Simulation summary

Cd2HgSe2Te (P3m1, No. 156), (11-20) surface plane, 8.8 Å slab | r²SCAN | ionization potential (IP) 5.62 eV